{"formula": "CaO6Sn2Sr", "sg": "No. 123", "xc": "SevenNet-0 (machine-learned potential)", "C44 [GPa]": 66.63, "VRH Poisson's ratio": 0.268, "polycrystalline longitudinal sound velocity [km/s]": 6.650, "v_t (polycrystal) [km/s]": 3.746, "Debye temperature (elastic) [K]": 518.9}
{"formula": "Cd3Sc2O6", "sg": "R3m", "xc": "SevenNet-0 (machine-learned potential)", "C44 [GPa]": 20.38}
{"formula": "GaIn5P5Sb", "sg": "No. 156", "xc": "DFT (PBEsol)", "C44 [GPa]": 23.44, "VRH Poisson's ratio": 0.296, "Vickers hardness predicted by an empirical model [GPa]": 4.432, "polycrystalline longitudinal sound velocity [km/s]": 4.537, "v_t (polycrystal) [km/s]": 2.443, "Debye temperature (elastic) [K]": 274.5}
{"formula": "GeS3Sn2", "sg": "No. 164", "xc": "PET-OMat-S (machine-learned potential)", "C44 [GPa]": 45.47, "VRH Poisson's ratio": 0.285, "polycrystalline longitudinal sound velocity [km/s]": 4.403, "v_t (polycrystal) [km/s]": 2.413, "Debye temperature (elastic) [K]": 280.5}
{"formula": "Cu4MgO5", "sg": "No. 186", "xc": "SevenNet-l3i5 (machine-learned potential)", "remark": "doubtful: it relaxed to a cell whose proportions differ from the given one's by over 8%", "C44 [GPa]": 15.27}
{"formula": "In5P4Sb", "sg": "I-4", "xc": "GFN1-xTB (tight binding)", "C44 [GPa]": 26.67, "VRH Poisson's ratio": 0.355, "Vickers hardness predicted by an empirical model [GPa]": 3.074, "polycrystalline longitudinal sound velocity [km/s]": 4.295, "v_t (polycrystal) [km/s]": 2.038, "Debye temperature (elastic) [K]": 225.4}
{"formula": "LaNaO6Sn2", "sg": "No. 123", "case": "P = 12 GPa", "xc": "PET-OMAD-S (machine-learned potential)", "C44 [GPa]": 65.37}
{"formula": "Ca2InLi", "sg": "No. 225", "xc": "PBE+D3(BJ)", "C44 [GPa]": 32.77, "VRH Poisson's ratio": 0.214, "polycrystalline longitudinal sound velocity [km/s]": 4.401, "v_t (polycrystal) [km/s]": 2.656, "Debye temperature (elastic) [K]": 290.0}